Calculated properties

When elemental silicon is calculated with DFT (r2SCAN), the shear modulus is 69 GPa and the Young's modulus is 166 GPa. In the lab, it shows a shear modulus of 68.1 GPa (treated as isotropic solid) and a Young's modulus of 179 GPa (diamond cubic, 298 K).

When BaSr2Ca2Si2N6 (space group C2/c) is calculated with DD-r2SCANH with spin-orbit coupling, the excess of the least direct gap over the band gap by DD-r2SCANH is 0.12 eV.